DFT results

Formula  Symmetry  Case  Functional  Remark  VBM depth below vacuum [eV]
LuCu₃O₆(001) surface  C2/m  -  r²SCAN+U+rVV10  -  6.45
BaLa₂ZnO₅(102) surface  I4/mcm  -  DFT-r2SCAN  -  4.06
RbGa₃O₅(011) surface  Pmma  -  DFT-r2SCAN  -  5.12
BiIn₂O₃F₃(010) surface  P2₁/c  -  DFT-r2SCAN  -  4.91
SrCaTe2  R-3m  (10-14) surface  r²SCAN+rVV10  -  4.78
HgZn2Si3As6  Pna21  (010) surface  DFT-r2SCAN  -  5.26
Li₂HoYTe₄(311̄) surface  P2/m  -  r²SCAN+rVV10  4f levels left out  5.07
InSbTe₃(0001) surface  P321  -  r²SCAN+rVV10  -  5.32
Mn2Ti2F15  P21  (001) surface  r²SCAN+U+rVV10  -  10.35
Na₁₅Sc₇Ir₈O₃₀(310) surface  C2/m  -  DFT-r2SCAN  -  3.59
ilmenite sodium antimonate(0001) surface  -  -  r²SCAN+rVV10  -  5.63
OsSiTe(010) surface  Pmn2₁  -  r²SCAN+rVV10  -  5.20
chalcopyrite GaAlAs₂(110) surface  I4̄2d  -  DFT-r2SCAN  -  5.40
Cu₄Mg₄NiO₉(801̄) surface  C2/m  -  DFT-r2SCAN  -  4.64
Si2ON2  Ima2  (010) surface  DFT-r2SCAN  -  6.73
Cs3SbS4  Pnma  (011) surface  r²SCAN+rVV10  -  5.22